Computed values

| Crystal | Space group | Method | Remark | Formation energy referenced to the P4/mmm phases of V₂MoCr and V₂MoMn [meV per atom] |
|---|---|---|---|---|
| V₆Mo₃MnCr₂ | Cmmm, No. 65 | vdW-DF-C09 | doubtful: it includes the strain energy of another functional's geometry | -5.909 |